Calculated properties

Q: What does the Wannier-Mott model (on r²SCAN's masses and permittivity) give for Si7AsH7 (space group P1) (remark: by the Wannier-Mott model)?
A: The calculated electron–hole binding energy counted in the optical gap E_opt is 0.11 eV.